Computed values

HSE06 ΔSCF on r²SCAN+rVV10 geometries run on fluorinated (-111) face of monoclinic-phase HfO2 carrying 18.3 fluorine atoms per square nanometer, surface Hf atom (bonded to 4 F and 4 O; 2.2 Å below the adsorbate-free surface's top heavy atom) beside intact adsorbed H2S, coverage = 0.76/nm2 (remark: its lab check passed, but had no case like this; the surface is metastable, as it has a lower form; a bond of the surface opens; less sure for a transition metal in a compound) finished: XPS chemical shift of Hf 4f7/2 from the substrate component = 1.03 eV